Computed values

rev-vdW-DF2 run on α-cristobalite SiO2(101) slab bearing 4.9 single silanols (≡Si-OH) per square nanometer of surface, band of the rock of CH3 bonded to Si (mixed with the antisymmetric Si-C stretch of CH3 bonded to Si; the 3rd highest in wavenumber of 3 such; 2 modes per cell) at the reacting site before the step O-SiMe3* + HfCl4 → O-HfCl3* + SiMe3Cl (earlier: SiMe3(NMe2) binds at O-H and loses NMe2 as HNMe2), cell covering 1.6 square nanometres (remark: such values missed their lab check in r2SCAN+rVV10; less sure, as it couples to atoms that were held) finished: intensity-weighted average harmonic wavenumber = 659 cm^-1
PBEsol run on H-terminated Si(100)-(2×1) (one H per dimer atom), band of the C-C stretch of CH bonded to two C and Hf (mixed with the bend of CH bonded to two C and Hf; C-C stretch of CH3 bonded to C; the highest in wavenumber of 3 such; 2 modes per cell) at the reacting site after the step Si-H* + Hf(MeCp)2Me(OMe) → Si-Hf(MeCp)2(OMe)* + CH4, cell covering 1.2 square nanometres (remark: the product may have lower forms) finished: intensity-weighted average harmonic wavenumber = 1496 cm^-1